Simulation summary

Formula  Space group  System  Functional  Remark  Result
ordered Ba0.5Sr0.5O  #166  Cu interstitial defect (Cu_{i})  r²SCAN, against HSE06's band edges  -  depth of the deepest CTL from the closest band edge 1.49 eV
rankinite (tricalcium disilicate)  -  vanadium-on-Si substitution  the study of a defect (r²SCAN, along one configuration coordinate)  -  defect luminescence FWHM at room temperature 0.82 eV; defect Huang-Rhys factor S 17.1
TiCa2O4  #139  (1 1 0) facet  r2SCAN  -  γ_surf 0.94 J/m²
Cs2Te2  #55  -  DD-RSH-CAM with spin-orbit coupling  -  calculated DD-RSH-CAM Eg(min. direct) − Eg(fundamental) 0.08 eV
YSeI  Pmmn  -  r²SCAN+rVV10  -  V/N 35.1 Å³ per atom
Hf6C  #162  -  PBEsol  -  calculated Eg 0.00 eV
rock salt thorium nitride  #225  -  PBEsol  -  calculated Eg 0.00 eV
CaMgSi (calcium magnesium silicide)  #62  -  r2SCAN  -  enthalpy of formation -0.50 eV/atom
Mo12TaSc7O48  #1  -  r2SCAN  -  V/N 18.2 Å³ per atom
V4Nb4FeBa7O24  #5  -  HSE06  -  calculated Eg 2.49 eV
Hg3CdTe4  P-43m  interstitial Zn  the study of a defect (r²SCAN+rVV10, against HSE06's band edges)  -  formation energy of the defect with the Fermi level at mid-gap, under growth conditions that favour it 0.83 eV; interstitial formation energy at mid-gap (elemental reference) 0.08 eV
VLiP2Se6  #5  -  r2SCAN  the magnetic order is undecided  maximum magnetic moment on an individual atom 1.81 μ_B; magnetisation μ0M 0.10 T; energy of the lowest non-ferromagnetic order relative to the ferromagnetic state 0.0 meV per magnetic atom